Formula	Case	Method	Remark	Result
Si(100)-(2×1) with one OH and one H coadsorbed on each dimer in a non-alternating arrangement along the row	Cl atom (bonded to Al; one of 2 alike) of intact adsorbed AlMeCl2, coverage = 0.85/nm2	PBEsol ΔSCF on r²SCAN+rVV10 geometries	not checked against measurements; the surface is metastable, as it has a lower form	core-level Cl 2p3/2 binding-energy shift (relative to Cl bonded to Al in gaseous AlMeCl2) -2.64 eV
bare θ-TaN(0001), ending in Ta	Cl atom (bonded to 3 Ta of the surface; one of 2 alike) of reacted HfCl4 (split into Cl2Hf (on Ta) and 2 × Cl (on Ta)), coverage = 1.12/nm2	PBEsol ΔSCF on r²SCAN+rVV10 geometries	not checked against measurements; the surface is metastable, as it has a lower form; other products may be lower	Cl 2p3/2 BE shift (after adding the work function of the surface without adsorbates, reference: Cl attached to Hf in HfCl4 vapor) -0.64 eV
bare Si0.5Ge0.5(100) slab with surface dimers buckled in a p(2 × 2) pattern	Cl atom (bonded to Si of the surface; one of 2 alike) of reacted Cl2 (split into 2 × Cl (on Si)), coverage = 0.82/nm2	r²SCAN ΔSCF on r²SCAN+rVV10 geometries	not checked against measurements; one random arrangement of the alloy; other products may be lower	Cl 2p3/2 core-level shift (CLS) from Cl bonded to Cl in the free Cl2 molecule -4.30 eV; initial-state (IS) contribution to the Cl 2p3/2 core-electron binding energy (CEBE) shift from Cl bound to another Cl atom in gaseous Cl2 -1.68 eV; ΔBE_final-state(Cl 2p3/2) relative to Cl bonded to Cl in Cl2(g) -2.62 eV
bare Co(0001) slab	Cl atom (in Cl4Ta; bonded to Ta, and to 2 Co of the surface; one of 2 alike) of the adsorbed product of the step TaCl5 → TaCl4* + Cl*, coverage = 1.19/nm2	PBEsol ΔSCF on r²SCAN+rVV10 geometries	not checked against measurements; the product may have lower forms	ΔEB(Cl 2p3/2) + Φ(adsorbate-free surface), relative to the average over 5 Cl bonded to Ta in gaseous TaCl5 -1.85 eV
bare Ir(111) slab	Cl atom (in Cl3W; bonded to W) of the adsorbed product of the step WCl4* → WCl3* + Cl* (earlier: WCl5 dissociates at its bond to Cl), coverage = 0.98/nm2	RPBE ΔSCF on r²SCAN+rVV10 geometries	not checked against measurements; the product may have lower forms; a charge-transfer final state, so the main line may lie higher	Cl 2p3/2 BE shift (after adding the work function of the surface without adsorbates, reference: Cl attached to H in HCl vapor) -4.21 eV
aminated (001) surface of monoclinic HfO2 with 3.8 bridging NH2 and 3.8 bridging OH groups per nm²	Cl atom (bonded to N of the surface) of reacted Cl2 (split into Cl (on Hf) and Cl (on N)), coverage = 0.95/nm2	r²SCAN ΔSCF on r²SCAN+rVV10 geometries	not checked against measurements; the surface is metastable, as it has a lower form; other products may be lower; less sure, as electrons probably drifted into a level that the hole pulls down	Cl 2p3/2 core-level shift (CLS) from Cl bonded to Cl in the free Cl2 molecule -3.53 eV; ΔBE_final-state(Cl 2p3/2) relative to Cl bonded to Cl in Cl2(g) -1.81 eV
clean β-Si3N4(10-10) surface	Cl atom (in BCl2; bonded to B; one of 2 alike) of reacted BCl3 (split into BCl2 (on N) and Cl (on Si)), coverage = 0.76/nm2	PBEsol ΔSCF on r²SCAN+rVV10 geometries	not checked against measurements; other products may be lower	Cl 2p3/2 core-level shift (CLS) from the line of Cl bound to B in gas-phase BCl3 -1.52 eV
unpassivated diamond (100) 2×1 with symmetric dimers	Cl atom (bonded to Hf; Cl-Hf 2.35 Å) of intact adsorbed HfCl4, coverage = 0.99/nm2	r²SCAN ΔSCF on r²SCAN+rVV10 geometries	not checked against measurements; a lower magnetic state wasn't used	Cl 2p3/2 core-level shift (CLS) from the line of Cl bound to Hf in gas-phase HfCl4 -1.95 eV; initial-state contribution to the chlorine 2p3/2 chemical shift from chlorine bonded to hafnium in HfCl4 vapour -0.69 eV; core-hole screening part of the Cl 2p3/2 CLS relative to Cl bonded to Hf in an isolated HfCl4 molecule -1.26 eV
bare Ru(0001) slab	Cl atom (in Cl4Ta; bonded to Ta, and to Ru of the surface; one of 3 alike) of the adsorbed product of the step TaCl5 → TaCl4* + Cl*, coverage = 0.99/nm2	r²SCAN ΔSCF on r²SCAN+rVV10 geometries	not checked against measurements; the product may have lower forms	ΔEB(Cl 2p3/2) + Φ(adsorbate-free surface), relative to the average over 5 Cl bonded to Ta in gaseous TaCl5 -2.09 eV; initial-state part of the Cl 2p3/2 shift (relative to Cl bonded to Ta in gaseous TaCl5, a mean over 5 such atoms, after adding the adsorbate-free surface's work function) 0.29 eV; final-state (screening) part of the Cl 2p3/2 shift (relative to Cl bonded to Ta in gaseous TaCl5, a mean over 5 such atoms, after adding the adsorbate-free surface's work function) -2.38 eV
bare w-ZnO(10-10)	Cl atom (in Cl3Si; bonded to Si; one of 2 alike) of the adsorbed product of the step SiCl3* → SiCl2* + Cl* (earlier: Si2Cl6 dissociates at its bond to SiCl3; SiCl3 = trichlorosilyl), coverage = 0.75/nm2	HSE06 ΔSCF on r²SCAN+rVV10 geometries	not checked against measurements; the product may have lower forms	Cl 2p3/2 core-level shift (CLS) from the line of Cl bound to Si in gas-phase Si2Cl6 -2.18 eV
bare, unpassivated (100) MgO	Cl atom (in Cl3Si; bonded to Si, and to Mg of the surface; Cl-Si 2.07 Å, Cl-surface Mg 2.68 Å) of the adsorbed product of the step Si2Cl6 → SiCl3* + SiCl3* (SiCl3 = trichlorosilyl), coverage = 0.71/nm2	r²SCAN ΔSCF on r²SCAN+rVV10 geometries	not checked against measurements; the product may have lower forms	Cl 2p3/2 core-level shift (CLS) from the line of Cl bound to Si in gas-phase Si2Cl6 -1.49 eV; initial-state contribution to the chlorine 2p3/2 chemical shift from chlorine bonded to silicon in Si2Cl6 vapour -0.69 eV; core-hole screening part of the Cl 2p3/2 CLS relative to Cl bonded to Si in an isolated Si2Cl6 molecule -0.80 eV
bare Ta(110) slab	Cl atom (bonded to 3 Ta of the surface; one of 5 alike) of reacted Si2Cl6 (split into ClSi (on Ta), 5 × Cl (on Ta) and Si (on Ta)), coverage = 0.81/nm2	r²SCAN ΔSCF on r²SCAN+rVV10 geometries	not checked against measurements; other products may be lower	Cl 2p3/2 BE shift (after adding the work function of the surface without adsorbates, reference: Cl attached to Si in Si2Cl6 vapor) -2.06 eV; Cl 2p3/2 BE shift, initial-state part (adsorbate-free surface WF added, reference: Cl bonded to Si in gas-phase Si2Cl6) 0.80 eV; Cl 2p3/2 BE shift due to final-state effects, referenced to Cl bound to Si in Si2Cl6 vapor (WF of the adsorbate-free surface added to the BE) -2.86 eV
bare Pt(111) slab	Cl atom (in Cl4W; bonded to W; one of 3 alike) of the adsorbed product of the step WCl5 → WCl4* + Cl*, coverage = 0.94/nm2	PBEsol ΔSCF on r²SCAN+rVV10 geometries	not checked against measurements; the program warned about the relaxation's electronic state; the product may have lower forms	Cl 2p3/2 BE shift (after adding the work function of the surface without adsorbates, reference: Cl attached to H in HCl vapor) -3.44 eV
clean C54 TiSi2(001) surface	Cl atom (in Cl4Ta; bonded to Ta, and to Ti of the surface; Cl-Ta 2.43 Å, Cl-surface Ti 2.43 Å; one of 2 alike) of reacted TaCl5 (split into Cl4Ta (on Si and Ti) and Cl (on Ti)), coverage = 0.64/nm2	r²SCAN ΔSCF on r²SCAN+rVV10 geometries	not checked against measurements; the thin slab distorts; the surface is metastable, as it has a lower form; other products may be lower	ΔEB(Cl 2p3/2) + Φ(adsorbate-free surface), relative to the average over 5 Cl bonded to Ta in gaseous TaCl5 -2.81 eV; initial-state part of the Cl 2p3/2 shift (relative to Cl bonded to Ta in gaseous TaCl5, a mean over 5 such atoms, after adding the adsorbate-free surface's work function) -0.65 eV; final-state (screening) part of the Cl 2p3/2 shift (relative to Cl bonded to Ta in gaseous TaCl5, a mean over 5 such atoms, after adding the adsorbate-free surface's work function) -2.16 eV
half-monolayer (2×1) phase of O in triply coordinated sites on Mo(110)	Cl atom (in Cl4Ta; bonded to Ta, and to 2 Mo of the surface) of reacted TaCl5 (split into Cl4Ta (on Mo and O) and Cl (on Mo)), coverage = 0.89/nm2	r²SCAN ΔSCF on r²SCAN+rVV10 geometries	not checked against measurements; other products may be lower	ΔEB(Cl 2p3/2) + Φ(adsorbate-free surface), relative to the average over 5 Cl bonded to Ta in gaseous TaCl5 -1.92 eV; initial-state part of the Cl 2p3/2 shift (relative to Cl bonded to Ta in gaseous TaCl5, a mean over 5 such atoms, after adding the adsorbate-free surface's work function) 0.49 eV; final-state (screening) part of the Cl 2p3/2 shift (relative to Cl bonded to Ta in gaseous TaCl5, a mean over 5 such atoms, after adding the adsorbate-free surface's work function) -2.41 eV
GaN(10-10), with one F on each top Ga and one H on each top N	Cl atom (in Cl4Hf; bonded to Hf; accepting an H bond from N; one of 3 alike) of reacted HfCl4 (turned into Cl4FHf (with F from the slab, on F and Ga)), coverage = 1.01/nm2	PBEsol ΔSCF on r²SCAN+rVV10 geometries	not checked against measurements; other products may be lower	Cl 2p3/2 core-level shift (CLS) from the line of Cl bound to Hf in gas-phase HfCl4 -1.89 eV
bare AlN(10-10)	Cl atom (in Cl2HSi; bonded to Si) of reacted SiHCl3 (split into Cl2HSi (on Al and N) and Cl (on Al)), coverage 1.08 per nm²	HSE06 ΔSCF on r²SCAN+rVV10 geometries	not checked against measurements; other products may be lower	Cl 2p3/2 core-level shift (CLS) from the line of Cl bound to Si in gas-phase SiHCl3 -1.81 eV
clean (-111) face of ZrO2 in the monoclinic phase	Cl atom (bonded to B) of intact adsorbed BCl3, coverage = 0.75/nm2	HSE06 ΔSCF on r²SCAN+rVV10 geometries	not checked against measurements	Cl 2p3/2 core-level shift (CLS) from the line of Cl bound to B in gas-phase BCl3 -2.81 eV
pristine bixbyite-type In2O3(111)	Cl atom (bonded to Hf; one of 3 alike) of intact adsorbed HfCl4, coverage = 0.56/nm2	r²SCAN ΔSCF on r²SCAN+rVV10 geometries	not checked against measurements; partly dissociated, with a bond stretched by over 18%; at best metastable, as a reacted form is lower	Cl 2p3/2 core-level shift (CLS) from the line of Cl bound to Hf in gas-phase HfCl4 -2.32 eV; initial-state contribution to the chlorine 2p3/2 chemical shift from chlorine bonded to hafnium in HfCl4 vapour -1.31 eV; core-hole screening part of the Cl 2p3/2 CLS relative to Cl bonded to Hf in an isolated HfCl4 molecule -1.01 eV